Compound  Symmetry  Theory  Result
monoclinic Na₂LiBiMg₂O₆  No. 12  r2SCAN  Li quadrupolar coupling constant C_Q (absolute value) 0.060 MHz; highest pure quadrupole resonance frequency of lithium 0.033 MHz; electric field gradient (EFG) V_zz at bismuth nuclei 9.30 ×10²¹ V/m²; EFG asymmetry parameter η at the Bi site 0.03; Bi quadrupolar coupling constant C_Q (absolute value) 94.9 MHz; highest pure quadrupole resonance frequency of bismuth 15.8 MHz
Ti2IrZn  Cmcm  r2SCAN  Zn quadrupolar coupling constant C_Q (absolute value) 7.01 MHz; highest pure quadrupole resonance frequency of zinc 2.10 MHz
tetragonal Mn₂NiPd₉  No. 123  r2SCAN  Ni quadrupolar coupling constant C_Q (absolute value) 16.2 MHz; highest pure quadrupole resonance frequency of nickel 8.10 MHz
tetragonal KLiTe  No. 129  r2SCAN+rVV10  Li quadrupolar coupling constant C_Q (absolute value) 0.036 MHz; highest pure quadrupole resonance frequency of lithium 0.018 MHz; electric field gradient (EFG) V_zz at tellurium nuclei 1.90 ×10²¹ V/m²; EFG asymmetry parameter η at the Te site 0.00